Calculated properties

monoclinic BaSr2(BO3)2 (space group C2/m); HSE06; calculated lowest direct bandgap: 4.68 eV; calculated Eg (with SOC): 4.68 eV
cubic Cs2SrPbF6 (space group Fm-3m); HSE06; calculated lowest direct bandgap: 6.42 eV; calculated Eg (with SOC): 5.67 eV; calculated minimum direct band gap with spin-orbit coupling: 5.74 eV
Ca2Ni2Zn3 (space group C2/m); r²SCAN; formation enthalpy: -0.28 eV atom⁻¹
triclinic C12H19NOZn (space group P-1); r2SCAN+rVV10; C45: 2.7 GPa; C46: -0.4 GPa; C56: 0.6 GPa
PaSc3Tc3 (space group R3m); r²SCAN; main component Vzz of the EFG tensor at Sc: 4.04 ×10²¹ V/m²; EFG asymmetry parameter η at the Sc site: 0.21; size of the Sc NMR quadrupolar coupling CQ: 21.5 MHz; highest nuclear quadrupole resonance frequency of scandium: 4.58 MHz; main component Vzz of the EFG tensor at Tc: 14.9 ×10²¹ V/m²; EFG asymmetry parameter η at the Tc site: 0.16
tetragonal La4In2C (space group I41/amd); r²SCAN; formation enthalpy: -0.48 eV atom⁻¹
Ba2V2O7 (space group P-1); r2SCAN shifted to the HSE06 gap; 589 nm refractive index for polarization 20° off the c-axis: 1.97; RI at 589 nm (vibration direction 58° from a): 2.01; real part of the refractive index at 589 nm with the electric field 32° off the b axis: 2.04
tetragonal Ga2Al2Sn (space group P4/mbm); r²SCAN; formation enthalpy: 0.16 eV atom⁻¹